DFT results

1. amorphous phase of In-Ga-Zn-O with 5:1:6 cation stoichiometry, Zn atom (bonded to 5 O; 3.66 Å from the defect) at an O vacancy holding two H (charge 0; as two H on metals; the missing O was bonded to 1 In, 1 Ga and 1 Zn; nearest metals Zn at 1.9 Å, Ga at 1.9 Å, In at 2.3 Å, Zn at 3.4 Å and Zn at 3.5 Å): LAK on r2SCAN geometries (remark: such values missed their lab check; a learned potential made the glass) quadrupole coupling C_Q of ⁶⁷Zn -24.7 MHz
2. gaseous GeMe2(SiH3), name: dimethyl(silyl)germanium: ωB97M-V//ωB97X-D3(BJ) (remark: not checked against measurements) vertical ionization energy 7.28 eV, adiabatic ionization energy 6.45 eV, vertical electron affinity 0.84 eV, adiabatic electron affinity 1.65 eV, anion vertical detachment energy 2.22 eV
3. C (space group Fd-3m), B on C's site next to Si on C's site, in its lowest form at each charge: DD-r2SCAN lowest principal value of the elastic dipole (positive if it expands the crystal) (charge 0) 22.9 eV, middle principal value of the elastic dipole (positive if it expands the crystal) (charge 0) 34.0 eV, highest principal value of the elastic dipole (positive if it expands the crystal) (charge 0) 34.0 eV
4. H diffusion into the Cu(100) surface, 1.7 H/nm², most stable site at depth ≤ 2.15 Å → most stable site at 2.15–4.3 Å depth: BEEF-vdW on rescaled rev-vdW-DF2 geometries overall barrier (without zero-point energy) 0.20 eV
5. the gas-phase dissociative ionization e⁻ + SbClBr2 → SbClBr⁺ + Br + 2 e⁻: r2SCAN-D4//ωB97X-D3(BJ) (remark: not checked against measurements) thermochemical threshold energy at 0 K 11.03 eV
6. vacant Ti site on the Si/Ti-terminated (001) facet of TiSi (structure type FeB), bulk-terminated, minimum-surface-energy termination: DFT (r2SCAN) (remark: not checked against measurements; may include the magnetism of the slab's underside; uses lower magnetic states in which it wasn't relaxed; this ideal face wouldn't be stable in equilibrium) effective formation energy (against the bulk, stoichiometric crystal at 300 °C) 0.87 eV
7. pristine TiN(100), C atom (bonded to 3 H and Si; one of 3 alike) of intact adsorbed SiMe3(OMe), at a coverage of 0.86/nm²: PBEsol ΔSCF on r2SCAN+rVV10 geometries (remark: not checked against measurements; the hole is probably overscreened in this small cell) core-level C 1s binding-energy shift (relative to C bonded to 3 H and Si in gaseous SiMe3(OMe), after adding the adsorbate-free surface's work function) -1.39 eV
8. solid Ti(C11H19O4)2(NMe2)2 (C11H19O4 has SMILES CC(C)(C)OC(=O)C=C([O-])OC(C)(C)C), molecular solid, P-1, 4 f.u. per primitive cell: rev-vdW-DF2 mean Ti-O bond length 2.058 Å, mean Ti-N bond length 1.936 Å, shortest intermolecular O-H contact 2.40 Å, shortest intermolecular H-H contact 2.15 Å, shortest intermolecular C-H contact 2.76 Å
9. BaAlGeF (space group P4/nmm), r2SCAN lattice parameters and atomic positions: HSE06 + Boltzmann transport with a constant mean free path (remark: the same calculation in r2SCAN missed its lab check; it may really have a gap in this method; the mean Hall coefficient's sign depends on the scattering that is assumed; may not be converged; so anisotropic that a polycrystal's value can lie far from the mean; numerically unsure, as it hardly conducts in one direction) ordinary weak-field Hall coefficient at 295 K (negative if electron-like) (field along a) 163 ×10⁻¹⁰ m³/C, ordinary weak-field Hall coefficient at 295 K (negative if electron-like) (field along c) 21.8 ×10⁻¹⁰ m³/C, ordinary weak-field Hall coefficient at 295 K (negative if electron-like) (averaged over directions) 116 ×10⁻¹⁰ m³/C
10. wurtzite ZnO with 25% Ca on the cation sublattice, 0 GPa, Zn<sub>36</sub>Ca<sub>12</sub>O<sub>48</sub> quasirandom supercell, single configuration, one polar domain: r2SCAN+rVV10 (remark: this method missed its lab check) piezoelectric constant d33 35.6 pm/V, piezoelectric constant d31 -14.8 pm/V, piezoelectric constant d15 -13.0 pm/V, piezoelectric constant d33,f of a clamped film (along c) 13.42 pm/V
11. Mo(OH)Cl<sub>4</sub> adsorbed on the Mo (321) facet: rev-vdW-DF2 (remark: some starts fell apart, so it may be short-lived) net Bader charge on the adsorbate -1.79 e, work function change on adsorption (one adsorbate per 1.11 nm²) 0.63 eV, highest harmonic wavenumber of the adsorbate 3364 cm-1
12. gas-phase reaction SiH3Br → SiH2 + HBr: ωB97M(2)//ωB97M-V (remark: the same calculation in ωB97M-V missed its lab check on main-group barriers; the saddle lies below the separated products) activation enthalpy at 298 K (one step) 296.3 kJ/mol
13. CuAu-I ordered InGaAs2 (space group P-4m2), C on As's site next to C on As's site, In and Ga in alternate (001) planes (the real alloy is mostly random), charge +2: DFT (r2SCAN) (remark: leaves out electrons in basins with no nucleus) Bader charge of As (one atom 5.4 Å from the defect's centre) -0.69 e, Bader charge of Ga (one atom 5.7 Å from the defect's centre) 0.61 e
14. cadmium(II) telluride (space group F-43m), coherent twin boundary with (111) as the twin plane, twin of rotation type, equibiaxial in-plane tensile strain of 2%: HSE06 on r2SCAN geometries (remark: not checked against measurements) fault energy 5.4 mJ/m²
15. gas-phase dissociation SiMe3(NEt2) → SiMe2(NEt2) + CH3: CCSD(T)//ωB97X-D3(BJ) (remark: not checked against measurements) bond dissociation energy at 0 K 3.86 eV
16. pristine RuAl(110), C atom (bonded to 2 H and 2 C; one of 2 alike) of intact adsorbed (benzene)(1,3-cyclohexadiene)ruthenium, at a coverage of 1.00/nm²: r2SCAN ΔSCF on r2SCAN+rVV10 geometries (remark: not checked against measurements; partly dissociated, with a bond stretched by over 18%; at best metastable, as a reacted form is lower; the hole is probably overscreened in this small cell; a charge-transfer final state, so the main line may lie higher) core-level C 1s binding-energy shift (relative to C bonded to 2 H and 2 C in gaseous Ru(C6H6)(chd), after adding the adsorbate-free surface's work function) 0.47 eV, final-state (screening) part of the C 1s shift (relative to C bonded to 2 H and 2 C in gaseous Ru(C6H6)(chd), after adding the adsorbate-free surface's work function) -1.54 eV